First-principles data

TiIrCoAl in Pmmm by LDA (VWN) -> magnetization M 0.2 μ_B/atom
EuAu3 in Fm-3m by PBEsol -> magnetization M 1.7 μ_B/atom